First-principles data

At the r²SCAN level, InGa4P4Sb (R3m) shows a density of states within about 0.2 eV of the Fermi energy of 0.104 states/eV per atom. According to GGA-PBEsol, AlLaSn intermetallic (I4/mmm, No. 139) (remark: doubtful: the average over energy may be far from the value at the Fermi level itself, and can even change the other way) has a density of states within about 0.2 eV of the Fermi energy of 0.599 states/eV per atom. At the r²SCAN level, NbMoNiAl (F-43m) shows a density of states within about 0.2 eV of the Fermi energy of 0.460 states/eV per atom and an average band velocity magnitude at EF of 2.199 10⁵ m/s. At the optB88-vdW level, PdAg5 intermetallic (Cmmm, No. 65) shows a density of states within about 0.2 eV of the Fermi energy of 0.255 states/eV per atom. According to LDA, CaNiAuSi2 (I-4m2) has a density of states within about 0.2 eV of the Fermi energy of 0.519 states/eV per atom. According to r²SCAN, SnGe (tin germanide) (R-3m, No. 166) (biaxial ε∥ = +1%, (0001) plane) has a density of states within about 0.2 eV of the Fermi energy of 0.141 states/eV per atom, an E_strained − E_unstrained of 1.598 meV per atom and an average in-plane stress (tensile positive) of 0.990 GPa. At the r²SCAN level, Ti3Mo5 intermetallic (Im-3m, No. 229) shows a density of states within about 0.2 eV of the Fermi energy of 1.295 states/eV per atom. At the GGA-PBEsol level, CdGaSn2 intermetallic (P4/mmm, No. 123) (remark: doubtful) shows a density of states within about 0.2 eV of the Fermi energy of 0.454 states/eV per atom and an average band velocity magnitude at EF of 10.75 10⁵ m/s. According to HSE06, MgTaCo2 intermetallic (P4/mmm, No. 123) has a density of states within about 0.2 eV of the Fermi energy of 0.347 states/eV per atom, a spin polarization near the Fermi level of -12.90 % and a maximum local spin moment of 1.578 Bohr magnetons. At the GGA-PBEsol level, TaNb2C (tantalum niobium carbide) (P6_3/mmc, No. 194) shows a density of states within about 0.2 eV of the Fermi energy of 0.926 states/eV per atom. According to r²SCAN-L, TiMo4Al3 intermetallic (I4/mmm, No. 139) has a density of states within about 0.2 eV of the Fermi energy of 0.592 states/eV per atom. At the LAK level, Hf2ZrTiN4 (hafnium zirconium titanium nitride) (Pmm2, No. 25) shows a density of states within about 0.2 eV of the Fermi energy of 0.336 states/eV per atom. At the SOGGA11 level, SrMg2AuGa (I4mm) shows a density of states within about 0.2 eV of the Fermi energy of 0.653 states/eV per atom. According to GGA-PBEsol, TiV2Ga3 intermetallic (Cmmm, No. 65) (+1.2% uniaxial strain parallel to [010]) has a density of states within about 0.2 eV of the Fermi energy of 0.527 states/eV per atom, an E_strained − E_unstrained of 0.545 meV per atom and a uniaxial tensile stress (negative in compression) of 1.193 GPa. According to r²SCAN+rVV10, TiZr2Zn3 intermetallic (P4/mmm, No. 123) has a density of states within about 0.2 eV of the Fermi energy of 0.295 states/eV per atom. According to optB86b-vdW, PdAu4Sn intermetallic (C2/m, No. 12) (biaxial ε∥ = +2.25%, (010) plane) has a density of states within about 0.2 eV of the Fermi energy of 0.355 states/eV per atom. According to LDA, Sc2O (scandium oxide) (P-3m1, No. 164) has a density of states within about 0.2 eV of the Fermi energy of 0.952 states/eV per atom and an average band velocity magnitude at EF of 2.365 10⁵ m/s. At the GGA-PBEsol level, CuAu2AsSe4 (I-42m, No. 121) shows a density of states within about 0.2 eV of the Fermi energy of 0.513 states/eV per atom. At the LDA level, B19 TiPt (Pmma, No. 51) ([100]–[010] shear strain: +3.38%) shows a density of states within about 0.2 eV of the Fermi energy of 1.009 states/eV per atom, an average band velocity magnitude at EF of 3.413 10⁵ m/s, an E_strained − E_unstrained of 4.093 meV per atom and a shear stress τ of 2.576 GPa. At the vdW-DF3-opt1 level, Ag2HgPbSe2Te2 (Fmm2, No. 42) shows a density of states within about 0.2 eV of the Fermi energy of 0.362 states/eV per atom. At the rev-vdW-DF2 level, V4AlMo3 intermetallic (Fmmm, No. 69) shows a density of states within about 0.2 eV of the Fermi energy of 0.779 states/eV per atom. According to LDA, BaSrSb (barium strontium antimonide) (P4/nmm, No. 129) has a density of states within about 0.2 eV of the Fermi energy of 1.625 states/eV per atom. According to r²SCAN, AgInSn intermetallic (R-3m, No. 166) has a density of states within about 0.2 eV of the Fermi energy of 0.394 states/eV per atom, a direction-averaged ωp of 7.077 eV, an ωp (basal plane) of 6.905 eV, a Drude plasma energy ħω_p along the c axis of 7.408 eV, a mean ρ0 × λ over crystal directions of 11.27 10⁻¹⁶ Ω m² and a ρλ perpendicular to the c-axis of 11.51 10⁻¹⁶ Ω m². At the MS0 level, Zr4C3N (P4/mmm, No. 123) shows a density of states within about 0.2 eV of the Fermi energy of 0.190 states/eV per atom. According to WC, TiPd7 intermetallic (I4/mmm, No. 139) has a density of states within about 0.2 eV of the Fermi energy of 0.882 states/eV per atom. According to GGA-PBEsol, TiAs (titanium arsenide) (P6_3/mmc, No. 194) (at 5 GPa) has a density of states within about 0.2 eV of the Fermi energy of 0.391 states/eV per atom. According to HSE06, TaAgCu2 intermetallic (Fm-3m, No. 225) has a density of states within about 0.2 eV of the Fermi energy of 0.276 states/eV per atom and an average band velocity magnitude at EF of 5.544 10⁵ m/s. At the GGA-PBEsol level, Pb4Ge3Si3 (Imm2) (on the lattice of Sn4Ge3Si3) shows a density of states within about 0.2 eV of the Fermi energy of 0.149 states/eV per atom. At the r²SCAN level, NiLi intermetallic (Pm-3m, No. 221) shows a density of states within about 0.2 eV of the Fermi energy of 0.631 states/eV per atom and an average band velocity magnitude at EF of 5.028 10⁵ m/s. According to TM, InGa2Si (indium gallium silicide) (Pmmm, No. 47) (in the InGa2Al lattice) (remark: doubtful: the k-mesh, or the interpolation on it, may be too coarse) has a density of states within about 0.2 eV of the Fermi energy of 0.444 states/eV per atom and an average band velocity magnitude at EF of 9.770 10⁵ m/s. According to r²SCAN, WNi2 intermetallic (Immm, No. 71) (biaxial ε∥ = -1%, (001) plane) has a density of states within about 0.2 eV of the Fermi energy of 0.557 states/eV per atom, an average band velocity magnitude at EF of 4.383 10⁵ m/s, an E_strained − E_unstrained of 3.891 meV per atom and an average in-plane stress (tensile positive) of -5.276 GPa. According to LAK, ScPdCuZn intermetallic (F-43m, No. 216) has a density of states within about 0.2 eV of the Fermi energy of 0.506 states/eV per atom and an average band velocity magnitude at EF of 6.404 10⁵ m/s.